Crystal & Theory & Remark & Charge-neutral formation energy with respect to Cl$_2$ gas and α-sulfur [eV] \\
\hline
pair of substitutional Cl atoms on adjacent top and bottom S sites in freestanding monolayer 2H-MoS$_2$ & rev-vdW-DF2 & not checked against measurements & 2.07 \\